Simulation summary

| formula | symmetry | system | functional | remark | closest argon–selenium distance, charge state 0 [Å] |
|---|---|---|---|---|---|
| gamma-indium monoselenide | R3m, No. 160 | Ar at an interstitial site | HSE | this charge state isn't settled | 2.95 |